DFT results

We ran r2SCAN on interstitial O near the a-HfO$_{2}$/a-In$_{2}$O$_{3}$ interface (3.0 Å into the amorphous HfO2 from interface 2, bonded to 3 Hf + 1 O at charge 0, bonded to 3 Hf at charge -2) (remark: one site in one model; shallow levels aren't counted) and found that its equilibrium trap charge state with E$_{F}$ at E$_{v}$ of a-In$_{2}$O$_{3}$ is 0.00 e and its stable charge state at the CBM of amorphous In$_{2}$O$_{3}$ is -2 e.